{"formula": "MgTaNi2", "sg": "P4/mmm", "case": "Nb substituting for Ta, 1 in 8", "xc": "r2SCAN", "lattice constant a [Å]": 3.082, "lattice constant c [Å]": 6.240, "mean distance from the doped site to its 8 nearest neighbours [Å]": 2.556, "change in volume per atom [%]": 0.086}
{"formula": "iridium dioxide", "sg": "P4_2/mnm, no. 136", "case": "neutral oxygen monovacancy, simulation box of 24 atoms", "xc": "r2SCAN", "density of states within about 0.4 eV of the Fermi level [states/eV per atom]": 0.478}
{"formula": "Sn4Ge4SeSTe6", "sg": "P-1, no. 2", "xc": "optB88-vdW", "remark": "doubtful: it includes the strain energy of another functional's geometry", "energy of mixing from Sn2Ge2SeTe3 and Sn2Ge2STe3 in the C2/m structure [meV/atom]": 0.404}
{"formula": "In5ZnRh2(001) surface", "sg": "P4_2/m, no. 84", "case": "10.7 Å thick", "xc": "r2SCAN", "density of states within about 0.2 eV of the Fermi level [states/eV per atom]": 0.442}
{"formula": "Cu2Ca2AsSb", "sg": "P-6m2, no. 187", "xc": "r²SCAN+rVV10", "energy of formation [eV per atom]": -0.84}
{"formula": "Ta2ZnN4", "sg": "I4_1/amd, no. 141", "case": "copper on the zinc site, sublattice concentration 1/4", "xc": "MACE-MPA-0 (machine-learned potential)", "substitution energy [eV]": 1.94}
{"formula": "ZrNbAlC", "sg": "P-3m1", "xc": "HSE06", "remark": "doubtful: it includes the strain energy of another functional's geometry", "energy of formation [eV per atom]": -0.71}
{"formula": "K3NiO2", "sg": "P41212", "case": "neutral H interstitial, 24-atom cell, from the pure elements", "xc": "PBEsol", "defect formation energy [eV]": 0.34}
{"formula": "HgCdS2", "sg": "P-4m2, no. 115", "xc": "HSE06", "lattice constant a [Å]": 4.178, "lattice constant c [Å]": 11.79, "density [g/cm³]": 6.085, "mean distance to the nearest neighbour [Å]": 2.554, "shortest distance between two atoms [Å]": 2.549}
{"formula": "Co2Rh", "sg": "P4/nmm, no. 129", "xc": "optPBE-vdW", "remark": "doubtful: it includes the strain energy of another functional's geometry", "energy of formation [eV per atom]": 0.08}
{"formula": "CsI4", "sg": "P21/c", "case": "(001) surface, 15.3 Å film", "xc": "HSE06", "ionization potential [eV]": 6.10}
{"formula": "trigonal gadolinium(III) hydride", "case": "neutral hydrogen monovacancy (9-fold site), 24-atom cell, Gd-rich growth conditions", "xc": "r2SCAN", "remark": "doubtful: it includes the strain energy of another functional's geometry", "defect formation energy [eV]": 0.02}